rev-vdW-DF2 predicts that Tl2O (space group R-3m) has a magnetic moment per atom of 0.0 μB/atom.
r2SCAN gives monoclinic Bi₂Si₂O₇ (space group C2) a magnetic moment per atom of 0.0 μB/atom.
r2SCAN gives tetragonal SiOBr₂ (space group I4̄) a magnetic moment per atom of 0.0 μB/atom.
r2SCAN predicts that Li3CrMnP2 (space group Pmm2) has a magnetic moment per atom of 0.0 μB/atom.
r2SCAN+rVV10 gives Ne (space group Fm-3m) a magnetic moment per atom of 0.0 μB/atom.
r2SCAN predicts that SrPd2Pt6Te (space group P6/mmm) has a magnetic moment per atom of 0.0 μB/atom.
HSEsol gives tetragonal Li₃CdGaS₄ (space group I4̄) a magnetic moment per atom of 0.0 μB/atom.
r2SCAN gives tetragonal GdCoC (space group P4₂/mmc) a magnetic moment per atom of 0.0 μB/atom.